Computed values

hexagonal tantalum niobium nitride (Ta2NbN3) [P-6, no. 174]; MACE-MPA-0 (machine-learned potential); shear modulus (VRH average) 99.35 GPa; polycrystalline Young's modulus (Hill) 273.0 GPa; elastic constant C11 485.4 GPa; elastic constant C12 319.2 GPa; elastic constant C13 266.2 GPa; elastic constant C33 581.4 GPa